Simulation summary

HSE06 hybrid DFT run on SrCa2Ti2O7 in I4/mmm finished: calculated smallest valence-to-conduction band separation at the same k-point = 3.77 eV, calculated energy gap including spin-orbit interaction = 3.35 eV
HSE06 hybrid DFT run on Sr2CePtO6 in C2/m finished: calculated smallest valence-to-conduction band separation at the same k-point = 3.32 eV, calculated energy gap including spin-orbit interaction = 3.04 eV, calculated lowest direct bandgap including spin-orbit interaction = 3.10 eV